DFT results

- Ru-Ga-Al compound Ru₂GaAl in No. 123: PET-OMAD-S (machine-learned potential) (remark: without LO-TO splitting) highest-frequency Γ mode without LO–TO splitting 326 cm^-1
- CuPt-ordered InGaP2 in R3m, neutral In vacancy, 28-atom cell, from the pure elements: PET-OMat-S (machine-learned potential) defect formation energy 3.7 eV